With r²SCAN, we obtain for the point defect Mn_i^{0} in BaMnS2O8 (R-3, No. 148) (36-atom host supercell, chemical potentials taken from the elemental phases) (remark: doubtful: two programs disagree under PBEsol) a formation energy E_f of 2.9 eV.